| crystal | space group | functional | reflectivity at 450 nm [%] | reflectivity at 550 nm [%] | reflectivity at 633 nm [%] | reflectivity at 650 nm [%] |
|---|---|---|---|---|---|---|
| Zr3Bi2Te | Cmcm | DFT-r2SCAN | 46 | 50 | 51 | 52 |
| Sc2TiB6 | P6/mmm | DFT-r2SCAN | 45 | 47 | 41 | 39 |
| Hf3Ga3Al2 | Cmcm | DFT-r2SCAN | 50 | 53 | 52 | 52 |
| tetragonal Sn₃AuPt₄La₂ | No. 115 | DFT-r2SCAN | 40 | 52 | 49 | 50 |
| orthorhombic Pt₄Sr₃As₄ | No. 47 | DFT-r2SCAN | 36 | 39 | 43 | 44 |
| cubic Ga₁₂PtSc₄ | No. 229 | DFT-r2SCAN | 54 | 60 | 60 | 60 |
| orthorhombic Sn₇Au₂Ba₃ | No. 65 | DFT-r2SCAN | 51 | 58 | 61 | 62 |
| rhombohedral copper gallium telluride (CuGaTe₂) | No. 160 | r2SCAN+rVV10 | 35 | 31 | 29 | 29 |
| trigonal Ta₃TiC₂As₂ | No. 156 | DFT-r2SCAN | 45 | 50 | 56 | 56 |
| Ba3CaPd | Pm-3m | DFT-r2SCAN | 35 | 57 | 63 | 65 |
| cubic AlPd₂₄Y₈ | No. 221 | DFT-r2SCAN | 52 | 57 | 56 | 56 |
| MgNb3S6 | P6322 | DFT-r2SCAN | 38 | 36 | 33 | 32 |
| trigonal LuLa₂S₃ | No. 164 | DFT-r2SCAN | 25 | 41 | 65 | 68 |
| Sn6AsSe3S2 | C2/m | r2SCAN+rVV10 | 67 | 63 | 58 | 57 |
| orthorhombic Al₂ZnPdLa | No. 44 | DFT-r2SCAN | 55 | 54 | 59 | 60 |
| cubic ZnRuZrSc | No. 216 | DFT-r2SCAN | 45 | 50 | 48 | 49 |